I4/mmm Sr4As2O(001) on R-3c Ga2O3(10-11) was studied in r2SCAN+rVV10, where its work of separation equals 1.66 J/m², its closest atomic contact across the interface equals 2.37 Å and its interface dipole equals -1.67 eV.